{"formula": "interstitial C near the interface of SiO2 on 4H-SiC(11-20)", "case": "0.7 Å into the amorphous SiO2 from interface 2, bonded to 1 C + 1 O at charge +2, bonded to 1 O + 2 Si at charge -2", "xc": "HSE06", "remark": "one site in one model; this method missed its lab check", "isotropic C-13 hyperfine coupling of the atom with the largest spin density, charge state -1 [MHz]": 76.9}
{"formula": "Al2O3/4H-SiC(0001) interface with one nearby Si atom replaced by C", "case": "4H-SiC(0001) Si face against Al2O3, interface 1, 3.4 Å into the 4H-SiC, 4 C nearest neighbours", "xc": "HSE06", "remark": "one site in one model; this method missed its lab check", "isotropic C-13 hyperfine coupling of the atom with the largest spin density, charge state +1 [MHz]": 85.5}